DFT results

InGaZnO$_{4}$ (amorphous), Zn atom (bonded to 4 O; 2.78 Å from the defect) at an O vacancy (charge 0; the missing O was bonded to 2 In and 2 Zn; nearest metals In at 1.4 Å, Zn at 1.8 Å, In at 2.4 Å, Zn at 2.8 Å and In at 3.8 Å) by LAK on r²SCAN geometries (remark: such values missed their lab check; a learned potential made the glass) → electric quadrupole interaction constant C_Q(⁶⁷Zn) 29.2 MHz
amorphous In-Zn oxide (In:Zn = 1:2), Zn atom (bonded to 4 O at 1.95 to 2.05 Å), defect-free, quenched sample 1 by r²SCAN (remark: such values missed their lab check; a learned potential made the glass) → electric quadrupole interaction constant C_Q(⁶⁷Zn) 19.3 MHz, electric field gradient asymmetry parameter 0.86
amorphous In-Ga-Zn-O (In:Ga:Zn = 4:2:3), Zn atom (bonded to 4 O; 2.56 Å from the defect) at interstitial H (charge +1; as a hydroxyl; nearest metals Zn at 2.2 Å, Zn at 2.6 Å, In at 2.6 Å, In at 2.7 Å and In at 2.8 Å) by LAK on r²SCAN geometries (remark: such values missed their lab check; a learned potential made the glass) → electric quadrupole interaction constant C_Q(⁶⁷Zn) 19.8 MHz
amorphous GaZnO_x (Ga/Zn = 1/5), Zn atom (bonded to 3 O; 3.66 Å from the defect) at an O vacancy holding one H (charge +1; as H on metal; the missing O was bonded to 4 Zn; nearest metals Zn at 1.8 Å, Zn at 1.9 Å, Zn at 1.9 Å, Zn at 2.7 Å and Ga at 3.8 Å) by HSE06 on r²SCAN geometries (remark: such values missed their lab check; a learned potential made the glass) → electric quadrupole interaction constant C_Q(⁶⁷Zn) 59.7 MHz
amorphous InZnO_x (In/Zn = 1/3), Zn atom (bonded to 4 O at 1.92 to 1.99 Å), defect-free, quenched sample 1 by HSE06 on r²SCAN geometries (remark: such values missed their lab check; a learned potential made the glass) → electric quadrupole interaction constant C_Q(⁶⁷Zn) 19.8 MHz
amorphous In-Ga-Zn oxide (In:Ga:Zn = 1:1:4), Zn atom (bonded to 4 O at 1.93 to 2.00 Å), defect-free, quenched sample 3 by r²SCAN (remark: such values missed their lab check; a learned potential made the glass) → electric quadrupole interaction constant C_Q(⁶⁷Zn) 9.3 MHz, electric field gradient asymmetry parameter 0.87
amorphous GaZnO_x (Ga/Zn = 2/1), Zn atom (bonded to 4 O; 3.83 Å from the defect) at interstitial H (charge -1; as H on metal; nearest metals Zn at 1.6 Å, Zn at 1.7 Å, Zn at 2.4 Å, Zn at 2.8 Å and Ga at 3.5 Å) by HSE06 on r²SCAN geometries (remark: such values missed their lab check; a learned potential made the glass; usually not the lowest form at this charge; includes a lasting rearrangement of the glass) → electric quadrupole interaction constant C_Q(⁶⁷Zn) 33.7 MHz
amorphous In-Ga-Zn-O (In:Ga:Zn = 1:1:2), Zn atom (bonded to 3 O; to 4 O without the defect; 1.65 Å from the defect) at an O vacancy (charge 0; the missing O was bonded to 1 Ga and 2 Zn; nearest metals Ga at 1.5 Å, Zn at 1.6 Å, Zn at 1.7 Å, Zn at 3.2 Å and Ga at 3.3 Å) by HSE06 on r²SCAN geometries (remark: such values missed their lab check; a learned potential made the glass) → electric quadrupole interaction constant C_Q(⁶⁷Zn) 17.8 MHz
amorphous In-Ga-Zn oxide (In:Ga:Zn = 1:3:6), Zn atom (bonded to 5 O; 3.79 Å from the defect) at an O vacancy (charge 0; the missing O was bonded to 1 Ga and 2 Zn; nearest metals Zn at 1.6 Å, Ga at 1.6 Å, Zn at 2.2 Å, Zn at 2.6 Å and Ga at 3.3 Å) by HSE06 on r²SCAN geometries (remark: such values missed their lab check; a learned potential made the glass) → electric quadrupole interaction constant C_Q(⁶⁷Zn) -5.5 MHz
amorphous InZnO_x (In/Zn = 1/1), Zn atom (bonded to 4 O; 2.78 Å from the defect) at interstitial H (charge -1; as H on metal; nearest metals Zn at 1.7 Å, In at 1.8 Å, Zn at 2.7 Å, Zn at 2.8 Å and Zn at 2.8 Å) by LAK on r²SCAN geometries (remark: such values missed their lab check; a learned potential made the glass; usually not the lowest form at this charge) → electric quadrupole interaction constant C_Q(⁶⁷Zn) 23.2 MHz
amorphous InZnO_x (In/Zn = 1/5), Zn atom (bonded to 4 O; to 5 O without the defect; 2.41 Å from the defect) at interstitial H (charge +1; as a hydroxyl; nearest metals Zn at 2.4 Å, Zn at 2.5 Å, Zn at 2.6 Å, Zn at 2.6 Å and Zn at 2.7 Å) by HSE06 on r²SCAN geometries (remark: such values missed their lab check; a learned potential made the glass; includes a lasting rearrangement of the glass) → electric quadrupole interaction constant C_Q(⁶⁷Zn) 18.9 MHz
amorphous In-Ga-Zn-O (In:Ga:Zn = 1:3:2), Zn atom (bonded to 4 O at 1.88 to 2.18 Å), defect-free, quenched sample 5 by HSE06 on r²SCAN geometries (remark: such values missed their lab check; a learned potential made the glass; the sign means little, as η is near 1) → electric quadrupole interaction constant C_Q(⁶⁷Zn) 28.1 MHz